First-principles data

| compound | case | method | remark | ¹⁷O C_Q [MHz] |
|---|---|---|---|---|
| non-crystalline InGaZnO4 | O atom (bonded to 1 In, 1 Ga and 1 Zn; 3.71 Å from the defect) at interstitial H (charge +1; as a hydroxyl; nearest metals Ga at 2.3 Å, Zn at 2.4 Å, Zn at 2.6 Å, In at 2.8 Å and In at 2.8 Å) | LAK on r2SCAN geometries | such values missed their lab check; a learned potential made the glass; includes a lasting rearrangement of the glass | 5.23 |